Computed values

At the r2SCAN level, 4H-carborundum (remark: doubtful: it includes the strain energy of another functional's geometry) shows an energy relative to the P3m1 phase of -512.7 meV atom⁻¹.